Calculated properties

Within OFR2, Al3Ga4N4P3 in No. 44 (remark: doubtful: it includes the strain energy of another functional's geometry) is found to have a formation enthalpy of -0.55 eV/atom. Within r2SCAN, YCuGa in No. 12 (same cell size and shape as YAgGa) is found to have a Debye temperature from elastic constants of 301.2 K. Within RPA@r2SCAN, Mg2ZrTiN4 in P2/m is found to have a formation enthalpy of -1.45 eV/atom. V4MoSi3C8 in No. 156 was studied in PET-OMat-S (machine-learned potential), where its V/N equals 11.3 Å³ per atom.